DFT results

Task: estimate the SOGGA result for Co2HfCSi (Cmcm).
Answer: density of states within about 0.4 eV of the Fermi level 0.719 states/eV per atom

Q: What does r2SCAN+D3(BJ) give for ordered TaWS1.5Se2.5 (Pm)?
A: The density of states within about 0.4 eV of the Fermi level is 0.359 states/eV per atom.

Task: estimate the r²SCAN result for a neutral Ga monovacancy (V_Ga) (4-fold site) in Sr3Zn8Ga3 (C2/m) (28-atom cell).
Answer: density of states within about 0.4 eV of the Fermi level 0.406 states/eV per atom

Task: estimate the HISS result for a neutral Si monovacancy (V_Si) in ordered Si0.5Sn0.5 (Fmmm) (32-atom cell).
Answer: density of states within about 0.4 eV of the Fermi level 0.113 states/eV per atom

Task: estimate the MS0 result for K incorporated on the Ra sublattice (K_Ra) in RaAs3 (C2/m) (1 in 8).
Answer: density of states within about 0.4 eV of the Fermi level 0.123 states/eV per atom

Task: estimate the r2SCAN+rVV10 result for a neutral B interstitial in Sc2NiIn8 (P4/mmm) (33-atom cell).
Answer: density of states within about 0.4 eV of the Fermi level 0.371 states/eV per atom

Q: What does PBEsol give for Ag12In3Sn (Fmmm)?
A: The density of states within about 0.4 eV of the Fermi level is 0.300 states/eV per atom.

Task: estimate the HSE06 result for Ge incorporated on the C sublattice (Ge_C) (next to 1 Ti and 3 W) in WTiSiC3 (P3m1) (1 in 12).
Answer: density of states within about 0.4 eV of the Fermi level 0.246 states/eV per atom